DFT results

With LAK on r²SCAN geometries, we obtain for an O atom (bonded to 2 In and 1 Zn; 2.90 Å from the defect) at interstitial H (charge -1; as H on metal; nearest metals Zn at 1.6 Å, In at 2.1 Å, Zn at 2.1 Å, Ga at 3.0 Å and In at 3.2 Å) in amorphous InGaZnO4 of low density (4.75 g/cm³) (remark: such values missed their lab check; a learned potential made the glass; usually not the lowest form at this charge) an electric quadrupole coupling constant C_Q of the O-17 nucleus of -5.17 MHz.